Simulation summary

vapor-phase conversion of Nb(CH$_{3}$)$_{3}$Cl$_{2}$ to Nb(N(CH$_{3}$)$_{2}$)(CH$_{3}$)$_{3}$Cl by ligand exchange with SiH$_{3}$N(CH$_{3}$)$_{2}$ (byproduct SiH$_{3}$Cl) by PBE0-D3(BJ)//ωB97X-D3(BJ) (remark: not checked against measurements) -> enthalpy of reaction at 298 K 17.6 kJ mol⁻¹